Computed values

TS-1 of the aqueous Hf–N bond cleavage of HfF3–NH2 (cluster representing an oxidised HfN_x surface) by H3PO4, 3 further explicit waters, etchant at 1 mol/L, a path on which the metal first binds the new group; at this point: Hf-O forms
functional: ωB97M-V/SMD//B3LYP-D4
Wiberg index of the scissile Hf–N bond to the leaving group: 0.42
intrinsic atomic orbital (IAO) charge on the Hf center: 1.85 e
charge of the departing N atom in the intrinsic atomic orbital basis: -0.77 e
WBI(Hf–O, forming): 0.12